PBE0@PBE gives MgO(110) surface (14.9 Å thick) an electron affinity of 1.9 eV. When MgO (Fm-3m) is measured, the electron affinity is 1.2 eV.